{"compound": "ordered TiCl₁.₅I₁.₅", "space_group": "Amm2, No. 38", "method": "optB88-vdW", "remark": "doubtful", "density of states within about 0.2 eV of the Fermi level [states/eV per atom]": 0.545}
{"compound": "CrMoN₂", "space_group": "P3̄m1, No. 164", "system": "-2.25% equibiaxial strain in (112̄0)", "method": "PBE", "remark": "doubtful", "density of states within about 0.2 eV of the Fermi level [states/eV per atom]": 0.669, "mean Fermi velocity [10⁵ m/s]": 4.325, "energy relative to the unstrained cell [meV/atom]": 22.70, "mean in-plane stress, positive in tension [GPa]": -17.84}
{"compound": "Hf2Zr2C3N", "space_group": "R3m", "system": "+1.5% uniaxial strain along [0001]", "method": "PBE", "density of states within about 0.2 eV of the Fermi level [states/eV per atom]": 0.163, "energy relative to the unstrained cell [meV/atom]": 3.582, "uniaxial stress, positive in tension [GPa]": 6.133}
{"compound": "FeTa₂VO₈", "space_group": "Imm2, No. 44", "method": "r2SCAN", "net magnetic moment [μB per atom]": 0.25}
{"compound": "Y2PTe2O", "space_group": "P-3m1", "method": "MACE-MPA-0 (machine-learned potential)", "elastic constant C44 [GPa]": 46.92, "Poisson's ratio (Hill average)": 0.308, "longitudinal speed of sound in a polycrystal [km/s]": 4.403, "transverse speed of sound in a polycrystal [km/s]": 2.321, "elastic Debye temperature [K]": 277.1}
{"compound": "K₂BiSbTe₄", "space_group": "C2/m, No. 12", "method": "PBEsol", "shear modulus (Hill average) [GPa]": 15.98, "Young's modulus (Hill average) [GPa]": 40.29, "Poisson's ratio (Hill average)": 0.261, "longitudinal speed of sound in a polycrystal [km/s]": 3.024, "transverse speed of sound in a polycrystal [km/s]": 1.720}
{"compound": "rhombohedral bismuth ferrite", "space_group": "R3c, No. 161", "measured": "ordered moment 3.8 μB (for Fe, approximate)", "method": "MS2", "remark": "not the ground state", "largest spin moment on one atom [μB]": 4.069}
{"compound": "8H-zinc sulfide", "system": "-2% equibiaxial strain in (0001)", "method": "PET-OMAD-S (machine-learned potential)", "energy relative to the unstrained cell [meV/atom]": 7.694, "mean in-plane stress, positive in tension [GPa]": -3.284}
{"compound": "ordered CdS₀.₅Se₀.₅", "space_group": "P6̄m2, No. 187", "method": "HSE06", "calculated band gap [eV]": 1.18}
{"compound": "Si₂GeO₆", "space_group": "C2, No. 5", "system": "+1.5% uniaxial deformation along [100]", "method": "GLLB-SC", "calculated smallest direct gap [eV]": 7.960}
{"compound": "Sr2GaTaO6", "space_group": "C2/m", "method": "SevenNet-0+D3(BJ) (machine-learned potential)", "formation energy [eV per atom]": -2.89}
{"compound": "tetragonal lanthanum niobate", "system": "+3% equibiaxial strain in (001)", "method": "PBEsol", "energy relative to the unstrained cell [meV/atom]": 17.72, "mean in-plane stress, positive in tension [GPa]": 6.534}
{"compound": "ordered SnS₁.₅Se₀.₅", "system": "2D form, under an in-plane biaxial strain of +3%", "method": "PBE", "calculated band gap [eV]": 1.26}
{"compound": "WSSe", "system": "sheet", "method": "LDA", "remark": "doubtful", "electron affinity [eV]": 4.19}
{"compound": "CuGaSiO4", "space_group": "C2/m", "method": "r2SCAN", "remark": "doubtful", "hole mass (harmonic mean over directions) [m_e]": 3.315}
{"compound": "Ga4AlAs5", "space_group": "I-4", "system": "-1.6% biaxial strain in the (001) plane", "method": "GFN1-xTB (tight binding)", "energy relative to the unstrained cell [meV/atom]": 3.214, "mean in-plane stress, positive in tension [GPa]": -1.422}
{"compound": "indium arsenide (InAs)", "space_group": "Immm, No. 71", "measured": "InAs (F-43m): formation enthalpy -57.8 kJ/mol", "method": "PBEsol", "formation energy [eV per atom]": -0.06}
{"compound": "Y2Sc3N5", "space_group": "C2/m", "system": "+1.6% uniaxial strain along [100]", "method": "PBEsol", "lattice constant a [Å]": 11.05, "lattice constant b [Å]": 3.262, "lattice constant c [Å]": 8.041, "density [g/cm³]": 5.055, "mean distance to the nearest neighbour [Å]": 2.268, "shortest distance from N to its first shell of neighbours [Å]": 2.250}
{"compound": "orthorhombic perovskite barium titanate", "measured": "BaTiO3 (tetragonal, P4mm): band gap 3.3 eV", "method": "PBE0", "calculated band gap [eV]": 4.31}
{"compound": "Ag₂Cu₃AuSn₂", "space_group": "Pm, No. 6", "system": "-0.5% equibiaxial strain in (001)", "method": "CHGNet 0.3.0 (machine-learned potential)", "remark": "doubtful: it relaxed to a cell whose proportions differ from the given one's by over 8%", "volume [Å³ per atom]": 17.2}
{"compound": "ordered Hf₀.₇₅Zr₀.₂₅O₂", "space_group": "C2/m, No. 12", "system": "-2% equibiaxial strain in (001)", "method": "LDA", "remark": "doubtful", "mean electron effective mass [electron masses]": 0.72}
{"compound": "NbPtP₂F₂", "space_group": "P3m1, No. 156", "system": "under 1.5 GPa pressure", "method": "r2SCAN+rVV10", "density of states within about 0.2 eV of the Fermi level [states/eV per atom]": 0.486}
{"compound": "InAuS₃", "space_group": "C2/c, No. 15", "method": "PBE", "calculated band gap [eV]": 0.53}
{"compound": "Cd6SnSe7", "space_group": "I4/mmm", "system": "on the lattice of Pb6SnSe7", "method": "PBE", "calculated band gap [eV]": 0.00}